InGaZnO<sub>4</sub> with an amorphous structure, In atom (neighbours O at 1.99, 2.12 and 2.20 Å; H at 1.81 Å; nearest metal Ga at 3.17 Å; 1.81 Å from the defect) at an O vacancy holding one H (charge +1; as H on metal; the missing O was bonded to 3 In and 1 Zn; nearest metals In at 2.1 Å, In at 2.3 Å, In at 2.4 Å, Zn at 2.4 Å and Zn at 3.0 Å) / LAK ΔSCF on r²SCAN geometries (remark: not checked against measurements; a learned potential made the glass; without the cell's charged background, about 0.2 eV higher per unit of positive charge) / In 3d core-level binding energy shift relative to the In average in the defect-free film 0.08 eV